Computed values

At the LAK on r²SCAN geometries level, an O atom (bonded to 2 In and 1 Ga; 2.80 Å from the defect) at an O vacancy holding one H (charge +1; as H on metal; the missing O was bonded to 2 In and 1 Ga; nearest metals Ga at 1.9 Å, In at 2.1 Å, In at 2.5 Å, Ga at 3.5 Å and In at 3.5 Å) in amorphous InGaZnO4 (cooled at 270 K/ps) (remark: such values missed their lab check; a learned potential made the glass) shows a ¹⁷O quadrupole coupling constant (C_Q) of 2.56 MHz.